Calculations on CsTlI₂ (R3m) with DFT-LDA yield a computed band gap of 2.65 eV.
With HSE06+BSE, we obtain for CsK₂Br₃ (P-3m1) a refractive index n at 589 nm with electron-hole interaction of 1.802.
With r2SCAN+rVV10, we obtain for Zr₂TiAu (P4/mmm) a ΔEf of -0.31 eV per atom.
Calculations on Al5AsSb4 (Cm) with HSE06 hybrid DFT yield a computed lowest direct band-gap energy E_dir of 1.957 eV and a hole effective mass (harmonic mean over directions) of 0.230 m_e.
Calculations on chalcopyrite CuAlSe2 (I-42d) with r2SCAN meta-GGA yield a Voigt–Reuss–Hill shear modulus of 31.48 GPa, an aggregate Young's modulus Y (VRH) of 82.40 GPa, an elastic stiffness constant C11 of 97.24 GPa, an elastic stiffness constant C12 of 56.82 GPa, an elastic stiffness constant C13 of 59.50 GPa and an elastic stiffness constant C33 of 100.3 GPa.
With optB88-vdW, we obtain for L10 VPt (-1% uniaxial strain along [001]) a lowest optical phonon frequency at Γ (imaginary shown as negative) of 165.3 cm⁻¹.
With r2SCAN meta-GGA, we obtain for Cd₃Sn₃S₂Se₄ (P-3m1) a volumetric mass density of 6.163 g cm⁻³, a mean NN distance of 2.872 Å, a length of lattice vector a of 4.079 Å, a c lattice constant of 20.07 Å and an average Cd-site bond length (6 nearest neighbors) of 2.811 Å.
With GGA-PBEsol, we obtain for ZrTaNb4N6 (P-6m2) a ΔEf of -1.39 eV per atom.